AuCu [P4/mmm], slip by 1/6[11-2] on the (111) plane; DFT-r2SCAN; slip vector length 1.518 Å